Computed values

reaction NiCp(NO)(g) + 23/4 O2(g) → Ni(s) + 5 CO2(g) + 1/2 N2(g) + 5/2 H2O(g); r2SCAN+rVV10//rev-vdW-DF2 (remark: this method missed its lab check, putting depositions too far uphill); electronic contribution to the reaction energy -26.34 eV; Gibbs reaction energy at 200 °C, all gases at 1 bar each -26.88 eV; Gibbs reaction energy at 300 °C, all gases at 1 bar each -27.02 eV; Gibbs reaction energy at 400 °C, all gases at 1 bar each -27.17 eV
reaction 5 MoOCl4(g) + 8 SiH3N(CH3)2(g) → Mo5Si3(s) + 5 SiCl4(g) + 3 CH3NCH2(g) + 5 HCN(g) + 5 CO(g) + 26 H2(g); RPBE//rev-vdW-DF2 (remark: this method missed its lab check, putting depositions too far uphill); electronic contribution to the reaction energy 9.08 eV; Gibbs reaction energy at 200 °C, all gases at 1 bar each -13.43 eV; Gibbs reaction energy at 300 °C, all gases at 1 bar each -17.25 eV; Gibbs reaction energy at 400 °C, all gases at 1 bar each -21.11 eV
reaction MoCp2Cl2(g) + 2 SiH(CH3)3(g) → Mo(s) + 2 SiCl(CH3)3(g) + 2 CpH(g); optB88-vdW//rev-vdW-DF2 (remark: this method missed its lab check, putting depositions too far uphill); electronic contribution to the reaction energy -0.78 eV; Gibbs reaction energy at 200 °C, all gases at 1 bar each -1.62 eV; Gibbs reaction energy at 300 °C, all gases at 1 bar each -1.80 eV; Gibbs reaction energy at 400 °C, all gases at 1 bar each -1.98 eV
the reaction Ru(cymene)(chd)(g) + 5 CH3CH(CH3)OH(g) → Ru(s) + 5 CH3C(CH3)O(g) + 8 C2H4(g), chd: 1,3-cyclohexadiene, cymene: p-cymene; r2SCAN+rVV10//rev-vdW-DF2 (remark: this method missed its lab check, putting depositions too far uphill); electronic contribution to the reaction energy 7.35 eV; Gibbs reaction energy at 200 °C, all gases at 1 bar each 0.37 eV; Gibbs reaction energy at 300 °C, all gases at 1 bar each -0.90 eV; Gibbs reaction energy at 400 °C, all gases at 1 bar each -2.17 eV
reaction [Al(CH3)2Cl]2(g) + 1/3 [CuI]3(g) → Cu(s) + Al(CH3)2I(g) + Al(CH3)Cl2(g) + CH3(g); optB88-vdW//rev-vdW-DF2 (remark: this method missed its lab check, putting depositions too far uphill); electronic contribution to the reaction energy 2.34 eV; Gibbs reaction energy at 200 °C, all gases at 1 bar each 0.90 eV; Gibbs reaction energy at 300 °C, all gases at 1 bar each 0.64 eV; Gibbs reaction energy at 400 °C, all gases at 1 bar each 0.37 eV
the reaction Hf(N(CH3)2)3Cp(g) + SiH3N(CH3)2(g) → HfSi(s) + CH3NCH2(g) + 4 C2H4(g) + 3 HCN(g) + 4 H2(g); optB88-vdW//rev-vdW-DF2 (remark: this method missed its lab check, putting depositions too far uphill); electronic contribution to the reaction energy 9.62 eV; Gibbs reaction energy at 200 °C, all gases at 1 bar each 1.60 eV; Gibbs reaction energy at 300 °C, all gases at 1 bar each 0.17 eV; Gibbs reaction energy at 400 °C, all gases at 1 bar each -1.26 eV
reaction MoH2Cp2(g) + 2 SiH3CH3(g) → MoSi2(s) + CpH(g) + 7/2 C2H2(g) + 11/2 H2(g); RPBE//rev-vdW-DF2 (remark: this method missed its lab check, putting depositions too far uphill); electronic contribution to the reaction energy 7.21 eV; Gibbs reaction energy at 200 °C, all gases at 1 bar each 2.01 eV; Gibbs reaction energy at 300 °C, all gases at 1 bar each 1.07 eV; Gibbs reaction energy at 400 °C, all gases at 1 bar each 0.13 eV
reaction Co(acac)2(g) + BH3(g) → Co(s) + BH2OC(CH3)(CHC(CH3)(O))(g) + 2 C2H4(g) + CO2(g), acac: acetylacetonate; r2SCAN+rVV10//rev-vdW-DF2 (remark: this method missed its lab check, putting depositions too far uphill); electronic contribution to the reaction energy -0.56 eV; Gibbs reaction energy at 200 °C, all gases at 1 bar each -2.11 eV; Gibbs reaction energy at 300 °C, all gases at 1 bar each -2.42 eV; Gibbs reaction energy at 400 °C, all gases at 1 bar each -2.72 eV
the reaction Pt(CH3)2(cod)(g) + 10 O2(g) → Pt(s) + 10 CO2(g) + 9 H2(g), cod: 1,5-cyclooctadiene; RPBE//rev-vdW-DF2 (remark: this method missed its lab check, putting depositions too far uphill); electronic contribution to the reaction energy -38.28 eV; Gibbs reaction energy at 200 °C, all gases at 1 bar each -44.10 eV; Gibbs reaction energy at 300 °C, all gases at 1 bar each -45.03 eV; Gibbs reaction energy at 400 °C, all gases at 1 bar each -45.98 eV
overall reaction WF6(g) + (3/2) SiH4(g) = W(s) + (3/2) SiF4(g) + 3 H2(g); rev-vdW-DF2 (remark: this method missed its lab check, putting depositions too far uphill); electronic contribution to the reaction energy -4.97 eV; Gibbs reaction energy at 200 °C, all gases at 1 bar each -6.04 eV; Gibbs reaction energy at 300 °C, all gases at 1 bar each -6.25 eV; Gibbs reaction energy at 400 °C, all gases at 1 bar each -6.46 eV